crystal, symmetry, case, theory, remark, result
vacuum-separated HfO2 (100) slab containing 6 cation planes and constructed from the non-centrosymmetric orthorhombic structure (space group Pca2_1), -, "peroxide-type oxygen adsorption on both sides, 2 O per side per 25 Å² cell, polar c-axis", one-shot HSE06 on r²SCAN+rVV10 orbitals and geometries, not checked against measurements, "surface formation energy (mean of both faces, relative to the crystal and free O2 at 0 K) 2.24 J/m²; excess energy over the bulk monoclinic (P21/c) polymorph and free O2 molecules at 0 K 660.3 meV per cation; ΔE_bulk of the parent phase relative to the m-phase (P21/c) 71.9 meV per cation; ΔE per O added as peroxide (from bare film + O2, ΔE < 0 favourable) 0.558 eV; ionization potential change ΔI compared with the bare slab (bulk valence band top to vacuum level, both faces averaged) 1.09 eV"
hexagonal La2O3, P-3m1, "vacancy of O, charge +2, on the O site with 4 La at 2.37 to 2.45 Å", r2SCAN meta-GGA, -, q_Bader(La) averaged over 3 atoms 2.5 Å from the defect center 2.06 e; q_Bader(O) averaged over 2 atoms 2.6 Å from the defect center -1.38 e; QTAIM charge of a single O atom 2.7 Å away from the defect centre -1.38 e; QTAIM charge of a single La atom 2.7 Å away from the defect centre 2.07 e; q_Bader(O) averaged over 3 atoms 2.8 Å from the defect center -1.43 e; QTAIM charge of a single La atom 3.7 Å away from the defect centre 2.10 e
perovskite-type KTaO3, -, "(001) film at +3% biaxial strain, space group Amm2, pseudocubic axes a ≤ b, single domain at 0 K and fixed strain", DFT-LDA, "the same calculation in r2SCAN+rVV10 missed its lab check; the cell is polar, so this may be a frozen ferroelectric's response; the soft mode is very sensitive to the pseudopotentials", lowest principal value of the static dielectric constant κ 24.1; intermediate principal value of the static permittivity tensor 33.2; static dielectric constant ε_s (largest principal component) 34.6
gas-phase ion-pair dissociation e⁻ + W(O)H2 → W(O)H⁺ + H⁻ + e⁻, -, -, B2GP-PLYP-D3(BJ)//ωB97X-D3(BJ), not checked against measurements, thermodynamic energy threshold E_thr at 0 K 10.53 eV
ionizing electron–Ru(CO)3(PH3) collision producing Ru(CO)2(PH3) + CO⁺ + 2e in the gas phase, -, -, PBE0-D3(BJ)//ωB97X-D3(BJ), not checked against measurements, thermodynamic energy threshold E_thr at 0 K 15.93 eV
rutile TiO2–HfO2 with (001) superlattice ordering, -, "fully relaxed I-4 cell, repeat of 2 + 2 cation layers", DD-PBE0 on r²SCAN+rVV10 geometries, not checked against measurements; functionals give different space groups, calculated bandgap 3.92 eV
Cu(111) (clean surface), -, "inhibitor layer of acetone (bound by acetone → C3H5O* + ½ H2), simulation cell cross-section 1.48 nm²", optB88-vdW//r²SCAN+rVV10, r2SCAN+rVV10 missed its lab check on layers' densities and losses, reaction energy per newly adsorbed molecule as the surface density rises from 0 to 0.7 molecules/nm² 0.10 eV; reaction energy per newly adsorbed molecule as the surface density rises from 0.7 to 1.3 molecules/nm² 0.05 eV; reaction energy per newly adsorbed molecule as the surface density rises from 1.3 to 2 molecules/nm² 0.09 eV; reaction energy per newly adsorbed molecule as the surface density rises from 2 to 2.7 molecules/nm² -0.04 eV; reaction energy per newly adsorbed molecule as the surface density rises from 2.7 to 3.4 molecules/nm² -0.15 eV; reaction energy per newly adsorbed molecule as the surface density rises from 3.4 to 4 molecules/nm² 0.08 eV
the Σ15 (5-12)[11-2] symmetric tilt grain boundary in bcc Fe, -, -, r2SCAN meta-GGA, not checked against measurements; r2SCAN probably overstates its magnetism, work of separation relative to the crystal's relaxed free surfaces 3.77 J/m²